Mn2HgGa in P4/mmm / PET-OMat-S (machine-learned potential) (remark: without LO-TO splitting) / top zone-centre optical mode 219 1/cm